Calculated properties

* PtAgZn6 (P-6m2): PET-OMAD-S (machine-learned potential) (remark: without LO-TO splitting) maximum zone-center phonon frequency (no LO-TO splitting) 214 cm^-1
* V7Ru (Im-3m): MACE-MPA-0 (machine-learned potential) formation energy from the elements -0.17 eV/atom
* B2 rhodium aluminide: optB88-vdW electronic density of states near the Fermi level (within about 0.2 eV) 0.336 states/eV per atom, ⟨vF⟩ 4.602 10⁵ m/s
* BaMg4Ga2Si (P4/mmm): HSE06 bulk elastic modulus 45 GPa
* Ca2IrRhN2 (Pmmm): r2SCAN volume 16.2 Å3/atom
* AuZn (Pm-3m), fixed AuCu cell: HSE06 electronic density of states near the Fermi level (within about 0.2 eV) 0.189 states/eV per atom, ⟨vF⟩ 18.18 10⁵ m/s
* IrAgCu3 (Cm), +3.6% biaxial strain parallel to (001), zero out-of-plane strain: SOGGA11 electronic density of states near the Fermi level (within about 0.2 eV) 0.644 states/eV per atom, strain energy per atom 36.59 meV atom⁻¹, ⟨σ∥⟩ (tension positive) 11.27 GPa
* LaCeIr2Ga6 (Amm2): MACE-MPA-0 (machine-learned potential) VRH shear modulus G 24.29 GPa, Young's modulus (Voigt–Reuss–Hill average) 66.12 GPa, highest phonon frequency at q = 0 for the cell used in the calculation 239.4 cm^-1, energy relative to the composition-weighted average of LaIrGa3 and CeIrGa3 in their I4mm forms 3.413 meV atom⁻¹, Poisson's ratio (Voigt–Reuss–Hill average) 0.361, polycrystalline longitudinal sound velocity 3.516 km/s